Simulation summary

According to r2SCAN+rVV10, the reaction O-Zr(C5H5)(OH)2* + H2O → O-Zr(OH)3* + CpH (co-reactant's ligand exchange; following O-H* + ZrCp(NMe2)3 → O-Zr(C5H5)(NMe2)2* + HNMe2 and then O-Zr(C5H5)(NMe2)2* + H2O → O-Zr(C5H5)(NMe2)(OH)* + HNMe2 and then O-Zr(C5H5)(NMe2)(OH)* + H2O → O-Zr(C5H5)(OH)2* + HNMe2; the grafted Zr is bonded to one O of the surface) on α-cristobalite SiO₂(101) at a hydroxyl coverage of 4.9 nm⁻² (one OH per silanol Si) (in-plane supercell area of 1.63 nm²) has a saddle-point distance R(H···C) of the bond formed in the reaction of 1.33 Å, a saddle-point distance R(Zr···O) of the bond formed in the reaction of 2.07 Å, a saddle-point distance R(O···H) of the bond broken in the reaction of 1.32 Å, a Zr-C distance at the transition state (a bond that the reaction breaks, shortest of 5) of 2.90 Å, a Zr-C distance at the transition state (a bond that the reaction breaks, longest of 5) of 4.01 Å and a lower limit of the transition-state imaginary vibrational frequency of 914 cm⁻¹.